Calculated properties

formula; symmetry; functional; remark; energy of mixing from SrSc2O4 and SrSc2S4 in the Cmcm structure [meV/atom]
Sr2Sc4SO7; C2/m, no. 12; rMS-RPBEl; doubtful: it includes the strain energy of another functional's geometry; 26.63
SrSc2S3O; Cmc21; vdW-DF; doubtful: it includes the strain energy of another functional's geometry; 77.16